Calculated properties

When Ba3OsO6 [P-1] is calculated with DFT (r2SCAN), the osmium electric field gradient (Vzz) is -17.3 ×10²¹ V/m², the (Vxx − Vyy)/Vzz at the Os site is 0.08, the magnitude of e²qQ/h at the Os site is 359 MHz and the max. NQR freq. (Os) is 180 MHz. When Ni7Ti [P-6m2, No. 187] is calculated with r²SCAN + SOC, the magnetic anisotropy constant K is 0.072 MJ/m³ and the magnetic anisotropy ΔE is 0.0099 meV per magnetic atom. When a missing germanium atom (VGe) in Al2GeSe [I-42d, No. 122] is calculated with r²SCAN with HSE06 band edges (remark: further charges may be stable), the unpaired-spin count for q = +2 is 0.00, the unpaired-spin count for q = 0 is 0.00, the unpaired-spin count for q = -1 is 1 and the unpaired-spin count for q = -2 is 0.00. When LaIrCuGa2 [P4/nmm] is calculated with DFT (r2SCAN), the iridium electric field gradient (Vzz) is 22.0 ×10²¹ V/m² and the (Vxx − Vyy)/Vzz at the Ir site is 0.00. We ran HSE06 + SOC on free holes in β-B2HfO5 and found that its maximum PF/τ at 300 K is 15 ×10¹⁰ W/(m K² s), its maximum PF/τ at 600 K is 20 ×10¹⁰ W/(m K² s) and its maximum PF/τ at 900 K is 20 ×10¹⁰ W/(m K² s). We ran DFT (r2SCAN) on Ga5Mg5Pt2 [C2/m, No. 12] and found that its platinum electric field gradient (Vzz) is 12.1 ×10²¹ V/m² and its (Vxx − Vyy)/Vzz at the Pt site is 0.48. We ran r²SCAN + SOC on Fe8Nb3W [P3m1, No. 156] and found that its magnetic anisotropy constant K is 0.17 MJ/m³ and its magnetic anisotropy ΔE is 0.021 meV per magnetic atom. When CoNiPtV [Pmmm, No. 47] is calculated with r²SCAN + SOC, the orbital moment of Ni for c-axis magnetisation is -0.003 μB and the orbital moment μL of Co for b-axis magnetisation is 0.031 μB. We ran r²SCAN+U on Br6HgKU [P-31c, No. 163] and found that its magnitude of e²qQ/h at the Hg site is 7.63 MHz and its max. NQR freq. (Hg) is 3.82 MHz. When a neutral Al vacancy in Li4Al3Ge3O12I [P-43n] (Al-rich) is calculated with DFT (r2SCAN) (remark: ends as another defect, in which one Li atom has moved into the empty site), the net moment change is 1 μB. When 193Ir Mössbauer spectroscopy of AlIrSc4Zn2 [R-3m, No. 166] is calculated with DFT (r2SCAN), the iridium quadrupole splitting Δ is 1.19 mm/s, the iridium electric field gradient (Vzz) is 7.74 ×10²¹ V/m² and the (Vxx − Vyy)/Vzz at the Ir site is 0.00. When Zr5Au3 [P4/mmm] is calculated with DFT (r2SCAN), the DOS at the Fermi level (SOC included) is 0.63 per eV per atom. We ran HSE06 + SOC on Al2Mg2Se5 [P-3m1, No. 164] and found that its intrinsic electrical conductivity in the a direction divided by the relaxation time at 900 K is 2.5e-05 ×10¹⁸ per Ω m s and its conductivity-to-relaxation-time ratio (undoped, c direction, 900 K) is 5.8e-06 ×10¹⁸ per Ω m s. When Si on N's site in Ge3N4 [P31c] (site 6c at 0.0 0.68 0.04, in equilibrium with the phases into which the crystal would decompose) is calculated with r²SCAN with HSE06 band edges, the defect formation energy at the valence band maximum (q = +2) is 4.45 eV. We ran r²SCAN+U+rVV10 on Br8Cs2Hg2Ni [C2/m, No. 12] and found that its Cs 5p PDOS per atom integrated over occupied states is 6.0, its normalized first moment of the occupied Cs 5p projected density of states about the VBM is -6.77 eV, its Hg 5d PDOS per atom integrated over occupied states is 9.9, its normalized first moment of the occupied Hg 5d projected density of states about the VBM is -6.12 eV, its Ni 3d PDOS per atom integrated over occupied states is 8.3 and its normalized first moment of the occupied Ni 3d projected density of states about the VBM is -3.74 eV. We ran DFT (r2SCAN) on Cu2GePt2 [R-3m, No. 166] and found that its platinum electric field gradient (Vzz) is -13.1 ×10²¹ V/m² and its (Vxx − Vyy)/Vzz at the Pt site is 0.00.